{"formula": "CaCu₃Zn₂", "sg": "#38", "xc": "r2SCAN, for the best-conducting or the mean polarisation", "energy of the lowest plasmon for the best-conducting or the mean polarisation [eV]": 12.08}
{"formula": "ScAlB4", "sg": "P6/mmm", "xc": "r2SCAN, for the best-conducting or the mean polarisation", "energy of the lowest plasmon for the best-conducting or the mean polarisation [eV]": 2.07}
{"formula": "LiAcSb2Se", "sg": "P4/nmm", "case": "wavelength: 1064, thickness: 10", "xc": "PBEsol, for the best-conducting or the mean polarisation", "remark": "above a zero of ε1 at 2.71 eV that is too damped to count", "energy of the lowest plasmon for the best-conducting or the mean polarisation [eV]": 13.11}
{"formula": "Ca2Mo3N7", "sg": "P-421m", "case": "wavelength: 555, thickness: 200", "xc": "r2SCAN, for the best-conducting or the mean polarisation", "remark": "above a zero of ε1 at 0.65 eV that is too damped to count", "energy of the lowest plasmon for the best-conducting or the mean polarisation [eV]": 12.72}
{"formula": "LaB₆", "sg": "#221", "case": "wavelength: 1550, thickness: 10", "xc": "r2SCAN, for the best-conducting or the mean polarisation", "energy of the lowest plasmon for the best-conducting or the mean polarisation [eV]": 1.77}
{"formula": "PtTe", "sg": "#166", "xc": "r2SCAN, for the best-conducting or the mean polarisation", "energy of the lowest plasmon for the best-conducting or the mean polarisation [eV]": 15.04}
{"formula": "CaB₃C₃", "sg": "#189", "xc": "r2SCAN+rVV10, for the best-conducting or the mean polarisation", "energy of the lowest plasmon for the best-conducting or the mean polarisation [eV]": 1.99}
{"formula": "CsIn₂C₄", "sg": "#51", "xc": "r2SCAN+rVV10, for the best-conducting or the mean polarisation", "energy of the lowest plasmon for the best-conducting or the mean polarisation [eV]": 7.06}
{"formula": "Ti₄CNF₄", "sg": "#10", "xc": "r2SCAN+rVV10, for the best-conducting or the mean polarisation", "energy of the lowest plasmon for the best-conducting or the mean polarisation [eV]": 3.42}
{"formula": "Y₃ScS₂Cl₄", "sg": "#156", "xc": "r2SCAN+rVV10, for the best-conducting or the mean polarisation", "energy of the lowest plasmon for the best-conducting or the mean polarisation [eV]": 3.21}
{"formula": "ScTiC₂", "sg": "#166", "case": "wavelength: 633, thickness: 10", "xc": "PBEsol, for the best-conducting or the mean polarisation", "remark": "above a zero of ε1 at 3.25 eV that is too damped to count", "energy of the lowest plasmon for the best-conducting or the mean polarisation [eV]": 11.60}
{"formula": "Li₅Hg₂Bi", "sg": "#123", "xc": "r2SCAN+rVV10, for the best-conducting or the mean polarisation", "remark": "above a zero of ε1 at 2.71 eV that is too damped to count", "energy of the lowest plasmon for the best-conducting or the mean polarisation [eV]": 10.48}
{"formula": "CaLuNi", "sg": "#63", "xc": "r2SCAN, for the best-conducting or the mean polarisation", "energy of the lowest plasmon for the best-conducting or the mean polarisation [eV]": 11.31}
{"formula": "ScNbC2", "sg": "R-3m", "xc": "r2SCAN, for the best-conducting or the mean polarisation", "remark": "above a zero of ε1 at 0.58 eV that is too damped to count", "energy of the lowest plasmon for the best-conducting or the mean polarisation [eV]": 16.23}
{"formula": "Hf₃ZrP₄", "sg": "#156", "xc": "r2SCAN, for the best-conducting or the mean polarisation", "remark": "above a zero of ε1 at 2.03 eV that is too damped to count", "energy of the lowest plasmon for the best-conducting or the mean polarisation [eV]": 19.78}
{"formula": "Sr₂Au₃Zn", "sg": "#25", "xc": "r2SCAN+rVV10, for the best-conducting or the mean polarisation", "energy of the lowest plasmon for the best-conducting or the mean polarisation [eV]": 8.04}
{"formula": "SrPtIn₂", "sg": "#63", "xc": "r2SCAN, for the best-conducting or the mean polarisation", "energy of the lowest plasmon for the best-conducting or the mean polarisation [eV]": 11.24}
{"formula": "Na₅Li₂Hg", "sg": "#123", "xc": "r2SCAN, for the best-conducting or the mean polarisation", "energy of the lowest plasmon for the best-conducting or the mean polarisation [eV]": 6.79}
{"formula": "La₃ScBi₂Sb₃", "sg": "#193", "case": "wavelength: 633, thickness: 10", "xc": "r2SCAN+rVV10, for the best-conducting or the mean polarisation", "remark": "above a zero of ε1 at 1.33 eV that is too damped to count", "energy of the lowest plasmon for the best-conducting or the mean polarisation [eV]": 13.93}
{"formula": "V₂Ni", "sg": "#140", "xc": "r2SCAN, for the best-conducting or the mean polarisation", "remark": "above a zero of ε1 at 0.41 eV that is too damped to count", "energy of the lowest plasmon for the best-conducting or the mean polarisation [eV]": 10.54}
{"formula": "PtSbTe", "sg": "#198", "xc": "r2SCAN, for the best-conducting or the mean polarisation", "energy of the lowest plasmon for the best-conducting or the mean polarisation [eV]": 18.35}
{"formula": "CsNa₄Bi₄", "sg": "#123", "xc": "r2SCAN+rVV10, for the best-conducting or the mean polarisation", "energy of the lowest plasmon for the best-conducting or the mean polarisation [eV]": 3.68}
{"formula": "TiMo₂", "sg": "#139", "xc": "r2SCAN+D4, for the best-conducting or the mean polarisation", "energy of the lowest plasmon for the best-conducting or the mean polarisation [eV]": 11.13}
{"formula": "PdIn₂", "sg": "#225", "xc": "r2SCAN, for the best-conducting or the mean polarisation", "energy of the lowest plasmon for the best-conducting or the mean polarisation [eV]": 11.90}